DFT results

ordered Cd0.25Zn0.75O (#38) by r²SCAN => lowest optical phonon at the zone centre (negative if imaginary) 37.60 cm⁻¹, mean lattice thermal conductivity at 300 K 7.648 W/(m K), mean lattice thermal conductivity at 300 K with a single isotope of each element 7.883 W/(m K)